First-principles data

harmonic transition-state theory on RPBE//rev-vdW-DF2 gives the reaction Ru(acac)2(CO)2* → Ru(CH3C(O)CHC(CH2)O)(acac)(CO)2* + H* on Ru(10-15) precovered with 4.1 CH3 per nm² (1.69 nm² cell, acac: acetylacetonate) (remark: may be too fast, as any rise to the separated fragments isn't counted; the reactant is unbound in this method, so this means little) a log₁₀ of the forward rate constant kf (s⁻¹) at 200 °C of -2.3, a log₁₀ of the forward rate constant kf (s⁻¹) at 300 °C of 0.2 and a log₁₀ of the forward rate constant kf (s⁻¹) at 400 °C of 2.0.